First-principles data

XeF2 on Si0.5Ge0.5(100)-(2×1):H, one H on every dimer atom, coverage 0.82 per nm², intact / r2SCAN+rVV10 (remark: not checked against measurements; one random arrangement of the alloy; at best metastable, as a reacted form is lower in r2SCAN+rVV10) / E_ads (negative for stable adsorption) -0.33 eV
SiI2 adsorbed on Si-terminated ZrSi2(021) (axes c < a < b) / optB88-vdW//rev-vdW-DF2 (remark: the same calculation in rev-vdW-DF2 missed its lab check) / adsorption energy (negative values indicate binding) -2.45 eV / formation energy taking HI(g), SiH4(g) and H2(g) as reference states -2.57 eV
AlMe3 adsorbed on hydroxylated α-Al2O3(0001), with 15.3 bridging OH per nm², coverage 0.73 per nm², intact / r2SCAN+rVV10 (remark: not checked against measurements; counts from the monomer, though the vapour can be largely dimers) / E_ads (negative for stable adsorption) -1.71 eV
SiHMe3 adsorbed on bare bixbyite In2O3(111), coverage 0.56 per nm², intact / RPBE-D3//r2SCAN+rVV10 (remark: not checked against measurements; at best metastable, as a reacted form is lower in r2SCAN+rVV10) / E_ads (negative for stable adsorption) -0.70 eV
atomic Cl adsorbed on bare monoclinic ZrO2(001), coverage 0.93 per nm² / r2SCAN+rVV10 (remark: not checked against measurements; the surface is metastable, as it has a lower form; a bond of the surface opens) / E_ads (negative for stable adsorption) -2.29 eV / adsorption energy referenced to half a gas-phase Cl2 molecule -0.98 eV
ZnMe2 adsorbed on bare wurtzite ZnO(10-10), coverage 0.75 per nm², intact / HSE06-D3//r2SCAN+rVV10 (remark: not checked against measurements; at best metastable, as a reacted form is lower in r2SCAN+rVV10) / E_ads (negative for stable adsorption) -1.41 eV
HBr on the bare (101) surface of anatase TiO2, coverage 0.86 per nm², intact / RPA+rSE@PBEsol//r2SCAN+rVV10 (remark: not checked against measurements; at best metastable, as a reacted form is lower in r2SCAN+rVV10) / E_ads (negative for stable adsorption) -0.48 eV
SiCl3F adsorbed on Si-terminated PtSi(011) (axes b < a < c) / r2SCAN+rVV10//rev-vdW-DF2 (remark: the same calculation in rev-vdW-DF2 missed its lab check) / adsorption energy (negative values indicate binding) -0.42 eV / energy of formation from HF(g), SiH4(g), HCl(g) and H2(g) -4.29 eV